Computed values

At the DFT-HSE06 level, niobium ruthenium nitride (Nb2RuN) (space group P-6m2) shows a mean atomic volume of 13.3 Å^3/atom. At the DFT-r2SCAN level, MgCN2 (space group R-3m) (+2% uniaxial strain along [0001]) (remark: without LO-TO splitting) shows an ω_max(Γ) of 2157 cm^-1. According to DFT-PBEsol, barium calcium scandium antimonide (Ba4CaSc3Sb4) (space group I-42m) has a Hill-averaged shear modulus GH of 10.37 GPa, an E_VRH of 27.95 GPa, a maximum zone-centre vibrational frequency of the computational cell of 223.2 cm^-1, an energy relative to the composition-weighted average of BaCaSb and BaScSb in their P4/nmm forms of 28.54 meV atom⁻¹ and a ν (Hill average) of 0.348. According to DFT-PBEsol, Fe3CoNi2Zn2N2 (space group Fmmm) has a bulk modulus of 186 GPa.